DFT (r2SCAN) gives Ru₃PtAl₄ in R-3m ((0001) in-plane biaxial strain of -1.5%) a cell length a of 4.164 Å, a lattice constant c of 20.97 Å, a theoretical density of 9.588 g/cm3, an average distance from each atom to its closest neighbor of 2.533 Å, a d_min(Ru–first shell) of 2.519 Å and a d_max from Ru to its first coordination shell of 3.004 Å.

hybrid DFT (HSE06) predicts that AuBiTe in C2/c ((001) in-plane biaxial strain of +1.6%) has a cell length a of 12.36 Å, a cell length b of 4.808 Å, a lattice constant c of 12.73 Å, a theoretical density of 9.743 g/cm3, an average distance from each atom to its closest neighbor of 2.755 Å and a d_min(Au–first shell) of 2.732 Å.